DFT results

crystal & space group & case & method & remark & result & measured \\
\hline
4H-ZnS & P6_3mc & +3.6% shear strain between [0001] and [1-100] & vdW-DF2 & - & harmonic mean of the directional hole effective masses 0.392 m0; strain energy per atom 2.257 meV atom⁻¹; shear stress σs 0.922 GPa & unstrained ZnS (wurtzite, P63mc): hole mass 0.6 m_e \\
CrLaH6 & R-3m & - & optB86b-vdW & not the ground state & harmonic mean of the directional hole effective masses 0.337 m0; max. atomic spin moment ms 2.720 Bohr magnetons & - \\
C8H8N18O8 & P-1 & +1% biaxial strain in the (001) plane & rVV10 & - & harmonic mean of the directional hole effective masses 5.134 m0; strain energy per atom 0.239 meV atom⁻¹; direction-averaged in-plane stress σip (positive for tension) 0.374 GPa & - \\
AuNCO & Cmcm & - & optB86b-vdW+U & doubtful & harmonic mean of the directional hole effective masses 0.490 m0 & - \\
Mg7S5Se2 & R-3m & -1.6% biaxial strain in the (0001) plane & mBJ & - & harmonic mean of the directional hole effective masses 0.587 m0 & - \\
Al3In2AsSb4 & R3m & - & DFT-r2SCAN & doubtful: the gap is so narrow that the bands may be inverted & harmonic mean of the directional hole effective masses 0.147 m0 & - \\
orthorhombic MgSiN2 & - & - & LAK & - & harmonic mean of the directional hole effective masses 1.448 m0; median optical transition energy 10.44 eV & - \\
Mo2S2SeTe & - & sheet, +0.8% biaxial strain in its plane & DFT (LDA) & doubtful & harmonic mean of the directional hole effective masses 0.684 m0 & - \\
ZnHg2SSe2 & Cmc21 & - & mBEEF & - & harmonic mean of the directional hole effective masses 0.111 m0 & - \\
Rb2TeCl4Br2 & I4/mmm & +1.6% uniaxial strain along [110], other dimensions held & DFT-r2SCAN & - & harmonic mean of the directional hole effective masses 1.329 m0; strain energy per atom 0.310 meV atom⁻¹; uniaxial normal stress (compression negative) 0.320 GPa & - \\
TaLuN2O & P2_1/c & on the lattice of LaTaN2O & DFT-r2SCAN & - & harmonic mean of the directional hole effective masses 1.182 m0 & - \\
C6H4F4Br2P2 & P-1 & - & DFT (LDA) & - & harmonic mean of the directional hole effective masses 1.762 m0 & - \\
InCu3SrSe4 & Ama2 & on the lattice of SrCu3InS4 & DFT-PBEsol & - & harmonic mean of the directional hole effective masses 0.469 m0 & - \\
Al3B4N7 & R3m & - & DFT-r2SCAN & - & harmonic mean of the directional hole effective masses 0.875 m0 & - \\
C3H3BrN2S3 & P2_1/m & - & rVV10 & - & harmonic mean of the directional hole effective masses 2.378 m0 & - \\
Ga2InTeSe2 & - & 2D sheet & SCAN & - & harmonic mean of the directional hole effective masses 0.250 m0 & - \\
ZrHfPb2O6 & Fm-3m & on the lattice of Pb2HfTiO6 & DFT (LDA) & - & harmonic mean of the directional hole effective masses 0.403 m0 & - \\
PbFBr & C2/m & - & r2SCAN+rVV10 & - & harmonic mean of the directional hole effective masses 1.064 m0 & - \\
CdGeTeO6 & P312 & - & DFT (LDA) & - & harmonic mean of the directional hole effective masses 1.046 m0 & - \\
Zn5S3Se2 & R3m & -2.25% uniaxial strain along [0001], other dimensions held & vdW-DF2 & - & harmonic mean of the directional hole effective masses 0.354 m0; strain energy per atom 4.236 meV atom⁻¹; uniaxial normal stress (compression negative) -2.682 GPa & - \\
Pb5HgS6 & C2/m & +0.8% biaxial strain in the (001) plane & DFT-HSE06 & doubtful & harmonic mean of the directional hole effective masses 0.480 m0 & - \\
BiBa2Sb3S8 & Cm & - & r2SCAN+D3(BJ) & - & harmonic mean of the directional hole effective masses 1.000 m0 & - \\
Si3Ge5O16 & P1 & at 1.5 GPa & DFT-PBEsol & doubtful & harmonic mean of the directional hole effective masses 3.807 m0 & - \\
AgRb4H5 & R-3m & - & DFT-r2SCAN & - & harmonic mean of the directional hole effective masses 1.194 m0 & - \\
Zn3Hg2MgSe6 & Cm & - & DFT (LDA) & doubtful: the gap is so narrow that the bands may be inverted & harmonic mean of the directional hole effective masses 0.092 m0 & - \\
Nb2SnO6 & C2/c & -1.2% uniaxial strain along [100] & DFT-r2SCAN & - & harmonic mean of the directional hole effective masses 0.924 m0; strain energy per atom 0.986 meV atom⁻¹; uniaxial normal stress (compression negative) -1.750 GPa & - \\
HgSe & P3_221 & +1.6% uniaxial strain along [1-100] & DFT-PBEsol & doubtful: two programs disagree under PBEsol & harmonic mean of the directional hole effective masses 2.650 m0 & unstrained HgSe (zinc blende, F-43m): hole mass 0.78 m_e (single value) \\
Fe2MgSr3O9 & P-3m1 & -3% biaxial strain in the (0001) plane & SOGGA11 & - & harmonic mean of the directional hole effective masses 1.297 m0; max. atomic spin moment ms 2.142 Bohr magnetons & - \\
SnGe3Se3Te & Pm & +1.2% biaxial strain in the (001) plane & r2SCAN+rVV10 & - & harmonic mean of the directional hole effective masses 0.440 m0; strain energy per atom 1.598 meV atom⁻¹; direction-averaged in-plane stress σip (positive for tension) 0.888 GPa & - \\
GaAl3Zn2Te8 & C2 & - & DFT-PBEsol & - & harmonic mean of the directional hole effective masses 0.265 m0 & - \\
CsY2H7 & Cmmm & - & AK13 & - & harmonic mean of the directional hole effective masses 2.230 m0 & - \\
Au2ZnSiS4 & I-4 & - & DFT-PBEsol & doubtful & harmonic mean of the directional hole effective masses 0.875 m0 & - \\